Calculated properties

Rb3Tb3NpS8 (R-3m, #166) | r²SCAN+rVV10 | formation enthalpy: -2.10 eV atom⁻¹
MgZrPd2Bi2 (I-42d) | DFT-r2SCAN | formation enthalpy: -0.61 eV atom⁻¹